First-principles data

Y2WN4 (Fd-3m) | r2SCAN meta-GGA | calculated density 6.99 g/cm³ | cohesive energy per atom 6.34 eV per atom
La2NiSi (Amm2) | r2SCAN meta-GGA | calculated density 6.26 g/cm³ | energy relative to competing phases 33 meV/atom | cohesive energy per atom 4.86 eV per atom | density of states at the Fermi energy 0.66 per eV per atom
Cu3Si3B2 (P-1) | r2SCAN meta-GGA | calculated density 4.80 g/cm³ | energy relative to competing phases 116 meV/atom | cohesive energy per atom 4.69 eV per atom | density of states at the Fermi energy 0.24 per eV per atom
ZrTi2N4 (C2/c) | r2SCAN meta-GGA | calculated density 4.95 g/cm³ | energy relative to competing phases 87 meV/atom | cohesive energy per atom 6.54 eV per atom
Bi2NiO5 (P21/c) | r2SCAN+U+rVV10 | calculated density 8.31 g/cm³ | energy relative to competing phases 43 meV/atom
aluminum hafnium nitride Al2Hf3N5 (R3m) | r2SCAN meta-GGA | calculated density 9.67 g/cm³ | energy relative to competing phases 137 meV/atom | cohesive energy per atom 6.69 eV per atom | density of states at the Fermi energy 0.20 per eV per atom
Sc2MgGeP4 (R-3m) | r2SCAN+rVV10 | calculated density 3.52 g/cm³ | energy relative to competing phases 218 meV/atom | cohesive energy per atom 4.40 eV per atom | density of states at the Fermi energy 0.29 per eV per atom
intermetallic FeGa2Sn (P4/mmm) | r2SCAN meta-GGA | calculated density 6.99 g/cm³ | energy relative to competing phases 83 meV/atom | cohesive energy per atom 3.40 eV per atom | density of states at the Fermi energy 0.33 per eV per atom
wolframite-type InVO4 (P2/c) | r2SCAN meta-GGA | calculated density 5.79 g/cm³ | cohesive energy per atom 5.30 eV per atom [experiment: InVO4 (phase not stated): density 4.61 g/cm³ (crystalline phase)]
Th2IrH3O2 (I4mm) | r2SCAN+rVV10 | calculated density 11.63 g/cm³ | energy relative to competing phases 81 meV/atom | cohesive energy per atom 6.02 eV per atom | density of states at the Fermi energy 0.10 per eV per atom
intermetallic CaMg5Bi3 (P-3m1) | r2SCAN meta-GGA | calculated density 5.11 g/cm³ | energy relative to competing phases 29 meV/atom | cohesive energy per atom 2.40 eV per atom | density of states at the Fermi energy 0.10 per eV per atom
zirconium tantalum oxide ZrTa2O7 (P21/c) | r2SCAN+rVV10 | calculated density 7.94 g/cm³ | energy relative to competing phases 15 meV/atom | cohesive energy per atom 7.58 eV per atom
chromium fluoride CrF3 (P21/c) | r2SCAN+U | calculated density 3.81 g/cm³ | energy relative to competing phases -206 meV/atom [experiment: CrF3 (rhombohedral, R-3c): density 3.8 g/cm³]
WMoN4 (Imm2) | r2SCAN meta-GGA | calculated density 9.80 g/cm³ | cohesive energy per atom 5.84 eV per atom
VSi2P4 (R3m) | r2SCAN meta-GGA | calculated density 2.86 g/cm³ | energy relative to competing phases 45 meV/atom | cohesive energy per atom 4.28 eV per atom
La12Cu5AlSi3S28 (P1) | rev-vdW-DF2 | calculated density 4.61 g/cm³ | energy relative to competing phases 17 meV/atom
intermetallic Fe3Pt2 (P4/mmm) | r2SCAN meta-GGA | calculated density 13.69 g/cm³ | energy relative to competing phases 16 meV/atom | cohesive energy per atom 5.34 eV per atom | density of states at the Fermi energy 0.63 per eV per atom
zinc iron gold selenide ZnFeAuSe3 (P222) | r2SCAN+rVV10 | calculated density 6.75 g/cm³ | energy relative to competing phases 45 meV/atom | cohesive energy per atom 3.49 eV per atom | density of states at the Fermi energy 0.07 per eV per atom
zinc iron aluminum telluride ZnFeAl2Te6 (P1) | r2SCAN+rVV10 | calculated density 5.68 g/cm³ | energy relative to competing phases 72 meV/atom | cohesive energy per atom 3.26 eV per atom | density of states at the Fermi energy 0.04 per eV per atom
Mg3MoN4 (P21/m) | r2SCAN meta-GGA | calculated density 3.82 g/cm³ | energy relative to competing phases 37 meV/atom | cohesive energy per atom 4.70 eV per atom
CaVC (Cmcm), no spin | r2SCAN meta-GGA | calculated density 2.75 g/cm³ | cohesive energy per atom 5.12 eV per atom | density of states at the Fermi energy 0.713 per eV per atom
Sc3Si (Pnma) | r2SCAN meta-GGA | calculated density 3.09 g/cm³ | energy relative to competing phases 47 meV/atom | cohesive energy per atom 4.68 eV per atom | density of states at the Fermi energy 0.55 per eV per atom
lithium scandium aluminum selenide LiSc4AlSe8 (F-43m) | r2SCAN meta-GGA | calculated density 4.20 g/cm³ | energy relative to competing phases 25 meV/atom | cohesive energy per atom 4.71 eV per atom
intermetallic Ta2CoZn (C2/m), nonmagnetic calculation | r2SCAN meta-GGA | calculated density 13.87 g/cm³ | cohesive energy per atom 5.60 eV per atom | density of states at the Fermi energy 0.91 per eV per atom